DFT results

According to HSE06, Ti replacing Bi in trigonal Bi2SrO6 (P-31m, trigonal) (1 in 6) has a calculated maximum bandgap in the neighbourhood of the Fermi energy of 2.087 eV, a calculated E_LUMO − E_HOMO of 0.000 eV, a total spin moment ms of the cell of 1 Bohr magnetons and a highest spin moment of any atom of 0.160 Bohr magnetons. In experiments on undoped Bi2SrO6 (P-31m), the optical gap is 1.93 eV (diffuse reflectance).
According to LDA, Ge replacing In (site 2 of 2) in monoclinic Al3In2BAs6 (Cm, monoclinic) (1 in 6) has a calculated maximum bandgap in the neighbourhood of the Fermi energy of 0.372 eV and a calculated E_LUMO − E_HOMO of 0.000 eV.